{"formula": "orthorhombic Nb2C(100)/cubic Mo3Ge(100) interface", "xc": "r²SCAN+rVV10", "interface separation energy [J m-2]": 4.98, "smallest cross-interface atomic separation [Å]": 2.18, "Φ(Nb2C) − Φ(Mo3Ge) [eV]": -0.47}